Computed values

Formula, System, Functional, Remark, +4/+2 trap level above the valence band edge of amorphous HfO2 [eV]
vacant O site with 2 additional H near the a-HfO2/a-SiO2 interface (model #2), "d_int = 0.3 Å (in a-HfO2, from interface #1)", r2SCAN, one site in one model; the passivant doesn't stay bonded at the defect; includes a wider rearrangement of the stack; an unsure charge correction; its depth differs with its charge; the same calculation in HSE06 missed its lab check, 1.98